In8SSe6W (P3m1, trigonal), at 1 GPa; r2SCAN+rVV10; volume strain ε_V -2.803 %
SSeTi (P3m1, trigonal), on the lattice of HfSSe; optB88-vdW; isotropic shear modulus μ (Hill approximation) 12.13 GPa; VRH Young's modulus 29.38 GPa; C11 74.14 GPa; C12 23.62 GPa; C13 0.66 GPa
GeHfN2 (R-3m, rhombohedral); SevenNet-l3i5 (machine-learned potential); cell volume per atom 13.1 Å³ per atom
MoSeTe (P2_1/m, monoclinic), +0.8% biaxial strain in the (001) plane; PBE+D3(BJ); cell parameter a 6.340 angstrom; b-axis lattice constant 3.310 angstrom; unit cell dimension c 13.00 angstrom; theoretical density 7.469 g/cc; average nearest-neighbor distance 2.606 angstrom; shortest bond length from Mo to its first coordination sphere 2.499 angstrom
C5W6 (C2/m, monoclinic), +1.5% uniaxial strain along [100]; SevenNet-0 (machine-learned potential); energy difference ΔE with respect to the unstrained lattice 0.602 meV per atom; uniaxial stress (+ tensile, − compressive) 1.175 GPa
MoTe2, 2D form; revPBE; ionization potential 4.80 eV
CN2Ta2W (Amm2, orthorhombic), +1.6% biaxial strain in the (100) plane; PBEsol; cell parameter a 2.839 angstrom; b-axis lattice constant 8.924 angstrom; unit cell dimension c 5.140 angstrom; theoretical density 14.94 g/cc; average nearest-neighbor distance 2.214 angstrom; shortest bond length from N to its first coordination sphere 2.220 angstrom
lonsdaleite Ge; PET-OMAD-S (machine-learned potential); softest optical mode frequency at q = 0 (negative if unstable) 60.13 cm⁻¹
CrN3NbTi (P3m1, trigonal); PET-OMat-S (machine-learned potential); cell volume per atom 9.8 Å³ per atom
Li2NbO6Ta (R3, rhombohedral); PET-OMat-S+D3(BJ) (machine-learned potential); cell volume per atom 10.6 Å³ per atom
Co3Mn3Sn2 (Amm2, orthorhombic); r2SCAN (remark: doubtful); cell volume per atom 15.0 Å³ per atom
InO4V2 (Fd-3m, cubic); PBE+rVV10L+U (remark: not the ground state); net spin moment 0.70 μ_B/atom
AgGa2In (C2/m, monoclinic); AM05; cell volume per atom 19.3 Å³ per atom
Co2FeMn (P4mm, tetragonal), -1% uniaxial strain along [100]; MEAM (force field); cell volume per atom 11.5 Å³ per atom
B2HfTi (Pmc2_1, orthorhombic); PET-MAD-S 1.6 (machine-learned potential); cell volume per atom 11.8 Å³ per atom
Lu3NbO7 (Cmcm, orthorhombic); AM05 (remark: doubtful: it includes the strain energy of another functional's geometry); E_f -3.32 eV atom⁻¹
BaCo2O6Sr2 (I4/mmm, tetragonal); PBE+U; E_f -2.30 eV atom⁻¹
ScCu2GaO4 (P-31m); PBEsol; E_f -1.88 eV atom⁻¹
C2Ge4Si5Sn (Cm, monoclinic), +0.8% uniaxial strain along [100]; GFN1-xTB (tight binding); density of states within about 0.4 eV of the Fermi energy 0.093 states/eV per atom; energy difference ΔE with respect to the unstrained lattice 0.335 meV per atom; uniaxial stress (+ tensile, − compressive) 0.684 GPa
C6Cr21Fe2 (Fm-3m, cubic); PBE; E_f -0.06 eV atom⁻¹
CdCl4Mn, 2D form, -1% uniaxial strain in its plane, at right angles to a shortest lattice vector; PBE+U; ionization potential 7.29 eV
Ge2HfSi2Ti3 (Pm, monoclinic), -1% uniaxial strain along [100]; PBEsol; cell volume per atom 15.6 Å³ per atom
Ge3N4 (I-43d, cubic); PBEsol; static k value 12.3 [expt.: Ge3N4 (amorphous): static permittivity = 8 (CVD film)]
In3Na5O4 (Pmm2), -0.5% uniaxial strain along [010]; revPBE; cell volume per atom 19.7 Å³ per atom
HfO4W (Pc, monoclinic), -1.5% biaxial strain in the (100) plane; PBE; cell volume per atom 11.5 Å³ per atom
Cu3Ni (I4/mmm, tetragonal), -2% uniaxial strain along [100]; r2SCAN (remark: doubtful: the average over energy may be far from the value at the Fermi level itself, and can even change the other way); density of states within about 0.2 eV of the Fermi energy 0.441 states/eV per atom
CaAu2ZrSn2 (R3m); SevenNet-l3i5 (machine-learned potential); C44 19.58 GPa; ν_H 0.366; longitudinal acoustic velocity (polycrystalline average) 3.291 km/s; S-wave velocity of the polycrystalline material 1.510 km/s; Debye temperature (elastic) 174.1 K
AlGa2LaO6 (R3, rhombohedral); AM05; harmonic mean of the directional hole effective masses 1.957 m_e
PbZnSSe (P3m1); PBEsol+U; harmonic mean of the directional hole effective masses 0.470 m_e
Mo4N6WZr (P3m1, trigonal); MS2; calculated VBM–CBM gap 0.00 eV
fluorite-type CoSi2 (Fm-3m, cubic), +1.2% uniaxial strain along [111]; PBEsol; cell parameter a 5.322 angstrom; theoretical density 5.071 g/cc; average nearest-neighbor distance 2.301 angstrom; shortest bond length from Co to its first coordination sphere 2.301 angstrom; maximum first-shell Co–neighbour separation r_max 2.315 angstrom; avg. transverse strain ε_T -0.325 % [expt.: unstrained CoSi2 (CaF2 structure, Fm-3m): a = 5.356 Å (298 K); unstrained CoSi2 (fluorite, Fm-3m): density = 4.94 g/cm³ (pycnometry)]
HfO6Pb2Ti (Pmm2, orthorhombic); MACE-MPA-0 (machine-learned potential); softest optical mode frequency at q = 0 (negative if unstable) -48.20 cm⁻¹